AgInBi (space group R3m); rMGGAC; density of states within about 0.2 eV of the Fermi level 0.362 states/eV per atom
Sr2MgIn3 (space group Cm); HSE06; density of states within about 0.2 eV of the Fermi level 0.337 states/eV per atom
cubic MgScPdNi (space group F-43m); LDA; density of states within about 0.2 eV of the Fermi level 0.624 states/eV per atom; mean Fermi velocity 5.544 10⁵ m/s
C15 CaIr2 (space group Fd-3m); PBEsol; density of states within about 0.2 eV of the Fermi level 0.958 states/eV per atom
tetragonal SrPbCo<sub>4</sub>C<sub>4</sub> (space group I422); r2SCAN+rVV10; density of states within about 0.2 eV of the Fermi level 0.481 states/eV per atom
trigonal VWZn (space group P3m1); PBEsol; density of states within about 0.2 eV of the Fermi level 0.744 states/eV per atom; mean Fermi velocity 3.073 10⁵ m/s
hexagonal V<sub>6</sub>NiBi<sub>2</sub> (space group P-62m), lattice parameters set to Ti<sub>6</sub>NiBi<sub>2</sub> values; PBEsol; density of states within about 0.2 eV of the Fermi level 1.370 states/eV per atom; spin polarisation near the Fermi level -4.11 %; shear modulus (Hill average) 21.38 GPa; Young's modulus (Hill average) 56.79 GPa; elastic constant C11 90.65 GPa; elastic constant C12 39.46 GPa
monoclinic La<sub>4</sub>FeAg<sub>2</sub> (space group C2/m), at p = 6 GPa; r2SCAN+SOC; density of states within about 0.2 eV of the Fermi level 0.933 states/eV per atom
CrMg6 (space group Fm-3m); MS-PBEl (remark: not the ground state); density of states within about 0.2 eV of the Fermi level 0.442 states/eV per atom; largest spin moment on one atom 3.861 μB
trigonal Ti<sub>3</sub>Co<sub>2</sub>NiSi<sub>3</sub> (space group P3m1); r2SCAN; density of states within about 0.2 eV of the Fermi level 0.591 states/eV per atom
trigonal Lu<sub>3</sub>PBi<sub>2</sub> (space group P-3m1), -0.75% equibiaxial strain in (0001); r2SCAN; density of states within about 0.2 eV of the Fermi level 0.192 states/eV per atom; energy relative to the unstrained cell 1.479 meV/atom; mean in-plane stress, positive in tension -0.910 GPa
tetragonal SrFe<sub>2</sub>ZrO<sub>6</sub> (space group P4/mmm); PBEsol; density of states within about 0.2 eV of the Fermi level 0.524 states/eV per atom; spin polarisation near the Fermi level -53.89 %; largest spin moment on one atom 1.838 μB
monoclinic TiMoNiAl<sub>5</sub> (space group P2); r2SCAN; density of states within about 0.2 eV of the Fermi level 0.594 states/eV per atom
Ruddlesden-Popper Sr<sub>2</sub>MoO<sub>4</sub>, shear strain of +2.4% between the [110] and [001] directions; PBEsol; density of states within about 0.2 eV of the Fermi level 0.359 states/eV per atom; energy relative to the unstrained cell 1.513 meV/atom; shear stress 1.459 GPa
tetragonal LaRhNiSnSb (space group P4/nmm), -1% equibiaxial strain in (100); r2SCAN; density of states within about 0.2 eV of the Fermi level 0.614 states/eV per atom; energy relative to the unstrained cell 2.787 meV/atom; mean in-plane stress, positive in tension -2.128 GPa
L10 FeNi, +2.4% [001] uniaxial strain; r2SCAN; density of states within about 0.2 eV of the Fermi level 0.559 states/eV per atom; mean Fermi velocity 5.364 10⁵ m/s; spin polarisation near the Fermi level -50.79 %; largest spin moment on one atom 2.842 μB [experimental value: unstrained Fe0.5Ni0.5 (alloy, Fm-3m): ordered moment = 2.54 μB (single crystal, for Fe, 300 K, disordered, neutron scattering)]